Cl5FeMnRb in C2/c, no. 15 was studied in r2SCAN+U+rVV10, where its magnetic moment per atom equals 0.00 μB/atom.
Within r2SCAN meta-GGA, BeN3SrU in P21/m, no. 11 is found to have a calculated band gap of 1.01 eV.
CoNbNi in Cmcm, no. 63 was studied in r2SCAN meta-GGA, where its atomic volume equals 13.0 Å³/atom.
CuKS3Sc in P21/m, no. 11 was studied in r2SCAN meta-GGA, where its mean Bader charge on potassium atoms equals 0.83 e, its mean Bader charge on copper atoms equals 0.58 e, its mean Bader charge on scandium atoms equals 1.86 e and its mean Bader charge on sulfur atoms equals -1.09 e.